Computed values

Bi₂SrS₆ (P-31m), -1% uniaxial strain along [1-100]
functional: GGA-PBEsol
volume per atom: 27.2 Å³/atom